WC run on F₆SrTe [#225] finished: electron effective mass = 1.15 m_e
GGA-PBEsol run on Cl₃Li₇O₂ [#139] finished: electron effective mass = 0.55 m_e
MGGAC run on AlB₄N₅ [#160] finished: electron effective mass = 0.50 m_e
LDA run on ordered Cs₀.₇₅Rb₀.₂₅I [#65] finished: electron effective mass = 0.33 m_e
GGA-PBEsol run on GaO₈P₂Rb₃ [#12] finished: electron effective mass = 0.50 m_e
rVV10 run on C₂CoN₂S₂ [#2] (remark: doubtful) finished: electron effective mass = 2.01 m_e
GGA-PBEsol run on ThSeF2 [Pmmn] (remark: doubtful: two programs disagree under PBEsol) finished: electron effective mass = 2.45 m_e
MS2 run on ordered NaAlSe₁.₅S₀.₅ [#1] finished: electron effective mass = 0.27 m_e
GGA-PBEsol run on ordered Cd₀.₄Zn₀.₆S₀.₄Se₀.₆ [#160] finished: electron effective mass = 0.09 m_e
HSE06 run on AgCdGaHgTe₄ [#82] finished: electron effective mass = 0.07 m_e
rMS-RPBEl run on At₂Cd [#166] finished: electron effective mass = 0.14 m_e
r²SCAN+D4 run on CsBaCO3F [P-6m2] finished: electron effective mass = 0.54 m_e
GGA-PBEsol run on F₆Ni₂Sr [#162] (remark: doubtful) finished: electron effective mass = 5.27 m_e
r²SCAN+D3(BJ)-ATM run on yttrium tantalate [#12] finished: electron effective mass = 1.09 m_e
GGA-PBEsol run on Ba₂OPo [#129] finished: electron effective mass = 0.33 m_e
r²SCAN run on magnesium orthogermanate [#164] finished: electron effective mass = 0.40 m_e
GGA-PBEsol run on AuCl₂K [#166] finished: electron effective mass = 0.71 m_e
r²SCAN+D3(BJ) run on Br₂ClI [#12] finished: electron effective mass = 1.51 m_e
GGA-PBEsol run on MgHg2S3 [Imm2] finished: electron effective mass = 0.08 m_e
SOGGA run on CdZn3S3Se [R3m] finished: electron effective mass = 0.14 m_e
GGA-PBEsol run on ordered AlP₀.₄As₀.₄Sb₀.₂ [#119] finished: electron effective mass = 0.36 m_e
mTASK run on LuAsS2 [Cm] finished: electron effective mass = 0.47 m_e
GGA-PBEsol run on Au6TaNbS8 [P-4m2] finished: electron effective mass = 0.23 m_e
r²SCAN run on H₆IrNaSr [#216] finished: electron effective mass = 0.53 m_e